{"formula": "rhombohedral Sr2IrZn", "sg": "R3m", "case": "neutral point defect V_{Ir}, 28 atoms per supercell", "xc": "LDA", "density of states within about 0.4 eV of the Fermi energy [states/eV per atom]": 0.531}
{"formula": "tetragonal Pt12InSn3", "sg": "P4/mmm", "case": "point defect Ni_{Pt} (site 1 of 5), site fraction 1/24", "xc": "r²SCAN", "density of states within about 0.4 eV of the Fermi energy [states/eV per atom]": 0.433}
{"formula": "NiAs-type SnCu", "sg": "P63/mmc", "case": "Ti substituting for Sn, 1 in 16", "xc": "r2SCAN+D3(BJ)", "density of states within about 0.4 eV of the Fermi energy [states/eV per atom]": 0.369, "spin polarisation of the electronic states near the Fermi level [%]": 9.51, "net spin magnetisation per cell [μB]": 1.578, "largest atomic spin magnetic moment [μB]": 1.093}
{"formula": "Ta3Cu2", "sg": "I4/mmm", "case": "neutral Ta vacancy (9-fold site), 25-atom cell", "xc": "PBEsol", "density of states within about 0.4 eV of the Fermi energy [states/eV per atom]": 0.661}
{"formula": "cubic palladium diselenide", "sg": "Pa-3", "xc": "SCAN+rVV10", "density of states within about 0.4 eV of the Fermi energy [states/eV per atom]": 0.549}
{"formula": "tetragonal YTiGe", "sg": "I4/mmm", "xc": "PBEsol", "density of states within about 0.4 eV of the Fermi energy [states/eV per atom]": 1.071, "spin polarisation of the electronic states near the Fermi level [%]": -5.49, "largest atomic spin magnetic moment [μB]": 0.706}
{"formula": "Fe3Co5Ni2", "sg": "Cm", "case": "Mn substituting for Fe (site 1 of 3), 1 in 9", "xc": "BEEF-vdW", "density of states within about 0.4 eV of the Fermi energy [states/eV per atom]": 1.204, "spin polarisation of the electronic states near the Fermi level [%]": -36.60, "net spin magnetisation per cell [μB]": 49.14, "largest atomic spin magnetic moment [μB]": 2.460}
{"formula": "monoclinic ZrTiTe4", "sg": "P2/m", "xc": "r2SCAN+D3(BJ)", "density of states within about 0.4 eV of the Fermi energy [states/eV per atom]": 0.387}
{"formula": "Mn5Si3-type Y5Si3", "xc": "PBEsol", "density of states within about 0.4 eV of the Fermi energy [states/eV per atom]": 0.681}
{"formula": "rhombohedral Mg4Au2In", "sg": "R-3m", "case": "neutral point defect Mg_{i}, 28 atoms per supercell", "xc": "HSE06", "density of states within about 0.4 eV of the Fermi energy [states/eV per atom]": 0.264}
{"formula": "tetragonal Ca8As5S", "sg": "I-4", "case": "point defect Sn_{As} (site 2 of 2), site fraction 1/10", "xc": "LDA", "density of states within about 0.4 eV of the Fermi energy [states/eV per atom]": 0.143}
{"formula": "Ca2MgCu2", "sg": "P-3m1", "case": "Al substituting for Mg, 1 in 6", "xc": "HSE06", "density of states within about 0.4 eV of the Fermi energy [states/eV per atom]": 0.564}
{"formula": "CuGe2As3", "sg": "Cm", "xc": "r²SCAN", "density of states within about 0.4 eV of the Fermi energy [states/eV per atom]": 0.106}
{"formula": "tetragonal Mg2Au2Ag", "sg": "P4/mbm", "case": "neutral point defect V_{Au}, 30 atoms per supercell", "xc": "PBEsol", "density of states within about 0.4 eV of the Fermi energy [states/eV per atom]": 0.311}
{"formula": "A15 Mo3Ge", "case": "point defect Al_{Mo}, site fraction 1/24", "xc": "GAM", "density of states within about 0.4 eV of the Fermi energy [states/eV per atom]": 0.522}
{"formula": "trigonal TaMoS3Se", "sg": "P3m1", "case": "point defect Bi_{Se} (next to 3 Ta), site fraction 1/6", "xc": "rev-vdW-DF2", "density of states within about 0.4 eV of the Fermi energy [states/eV per atom]": 0.349}
{"formula": "tetragonal TiNiAg", "sg": "I4mm", "case": "point defect Al_{Ni}, site fraction 1/9", "xc": "PBEsol", "density of states within about 0.4 eV of the Fermi energy [states/eV per atom]": 0.590}
{"formula": "Sr2Cu4AlGe3", "sg": "C222", "case": "Ni substituting for Cu (site 3 of 3), 1 in 12", "xc": "r²SCAN", "density of states within about 0.4 eV of the Fermi energy [states/eV per atom]": 0.406}
{"formula": "Pd3CuO6", "sg": "R3", "xc": "BEEF-vdW", "density of states within about 0.4 eV of the Fermi energy [states/eV per atom]": 0.542}
{"formula": "L12 NbRu3", "case": "point defect Ag_{Nb}, site fraction 1/8", "xc": "r²SCAN", "density of states within about 0.4 eV of the Fermi energy [states/eV per atom]": 1.083}
{"formula": "tetragonal La4Rh", "sg": "I4_1/amd", "case": "point defect Ca_{La}, site fraction 1/24", "xc": "r2SCAN+SOC", "density of states within about 0.4 eV of the Fermi energy [states/eV per atom]": 1.149}
{"formula": "tetragonal La4AsTe3", "sg": "I4/mmm", "case": "point defect Cl_{Te} (site 1 of 2), 8.33% Cl substitution", "xc": "TASK", "density of states within about 0.4 eV of the Fermi energy [states/eV per atom]": 0.509}
{"formula": "La5CoIn", "sg": "P4/mmm", "xc": "SG4", "density of states within about 0.4 eV of the Fermi energy [states/eV per atom]": 1.154}
{"formula": "triclinic Ag7Al3", "sg": "P-1", "case": "point defect Zn_{Al} (next to 12 Ag), site fraction 1/9", "xc": "LDA", "density of states within about 0.4 eV of the Fermi energy [states/eV per atom]": 0.275}
{"formula": "SnGe6Si", "sg": "R3", "xc": "r²SCAN", "density of states within about 0.4 eV of the Fermi energy [states/eV per atom]": 0.135}
{"formula": "triclinic Zr7C2N5", "sg": "P-1", "xc": "PBEsol", "density of states within about 0.4 eV of the Fermi energy [states/eV per atom]": 0.291}
{"formula": "Ti4InSn", "sg": "P-6m2", "xc": "PBEsol", "density of states within about 0.4 eV of the Fermi energy [states/eV per atom]": 1.061}
{"formula": "ε-iron", "case": "point defect Mo_{Fe}, site fraction 1/36", "xc": "MS0", "remark": "doubtful", "density of states within about 0.4 eV of the Fermi energy [states/eV per atom]": 0.837, "spin polarisation of the electronic states near the Fermi level [%]": -50.30, "net spin magnetisation per cell [μB]": 92.9, "largest atomic spin magnetic moment [μB]": 2.756}
{"formula": "monoclinic Ca3Pd8Au", "sg": "Cm", "case": "neutral point defect V_{Ca} (next to 3 Au, 1 Ca and 12 Pd), 36 atoms per supercell", "xc": "r²SCAN", "density of states within about 0.4 eV of the Fermi energy [states/eV per atom]": 0.545}
{"formula": "orthorhombic MgCo2P2", "sg": "Fmmm", "xc": "r²SCAN", "density of states within about 0.4 eV of the Fermi energy [states/eV per atom]": 0.523, "VRH shear modulus G [GPa]": 82.58, "polycrystalline Young's modulus (Hill) [GPa]": 212.7, "ν_VRH": 0.287, "longitudinal sound velocity vl (polycrystalline) [km s⁻¹]": 7.152, "vt (polycrystal) [km s⁻¹]": 3.906}
{"formula": "triclinic Nb6WC2N5", "sg": "P1", "case": "neutral point defect V_{Nb} (site 1 of 6), 28 atoms per supercell", "xc": "BEEF-vdW", "remark": "doubtful: the average over energy may be far from the value at the Fermi level itself, and can even change the other way", "density of states within about 0.4 eV of the Fermi energy [states/eV per atom]": 0.318}
{"formula": "monoclinic Ge4Si9C", "sg": "Cm", "xc": "AM05", "density of states within about 0.4 eV of the Fermi energy [states/eV per atom]": 0.080}